Computed values

formula	space group	case	functional	remark	result
RuNiAl2	P4/mmm	-	rSCAN	-	calculated band gap 0.00 eV
BAsO4 (boron arsenate)	P21	under 15 GPa pressure	HSE06@PBE	-	calculated smallest direct gap 6.410 eV
AgCoO4	Amm2	-	DFT-PBEsol	-	density 6.133 g/cm³; mean distance to the nearest neighbour 1.927 Å; lattice constant a 4.109 Å; lattice constant b 2.838 Å; lattice constant c 10.72 Å; mean distance from the Co site to its 4 nearest neighbours 1.839 Å
Cd2HfTiO6	R3	under biaxial strain of +1% in the (0001) plane	PET-OMat-S (machine-learned potential)	-	volume 12.4 Å³ per atom
ZrSn3Se8	P-3m1	-	rVV10	-	volume 26.8 Å³ per atom
BaSr2Zr3O9	P-3m1	-	DFT-PBE	doubtful: it includes the strain energy of another functional's geometry	energy of formation -3.29 eV per atom
tetragonal hafnium oxide	-	under biaxial strain of +4.5% in the (001) plane	rev-vdW-DF2	-	mean electron mass 0.72 electron masses
VGeSi	I4mm	-	PET-MAD-S 1.6 (machine-learned potential)	-	lowest optical phonon at the zone centre (negative if imaginary) 234.0 cm⁻¹